Computed values

We ran r²SCAN+rVV10 on MoSeTe in P63mc (remark: without LO-TO splitting) and found that its highest phonon wavenumber at q = 0 (without LO–TO splitting) is 325 cm^-1.
When TaNbMo2 in P2/m, No. 10 (+3.6% [100] uniaxial strain, lateral dimensions fixed) is calculated with LDA (VWN), the density of states within about 0.2 eV of the Fermi energy is 0.676 states/eV per atom and the avg. Fermi velocity vF is 5.993 10⁵ m/s.
We ran MS2 on HfZr2SiO8 in C2/m, No. 12 (-1% uniaxial deformation along [100]) and found that its mh* (harmonic average over directions) is 2.483 m0, its E_strained − E_unstrained is 0.586 meV/atom and its longitudinal stress in uniaxial tension (+) or compression (−) is -1.458 GPa.
When Cu2FeSn in Amm2, No. 38 is calculated with SevenNet-0 (machine-learned potential), the formation energy is 0.05 eV/atom.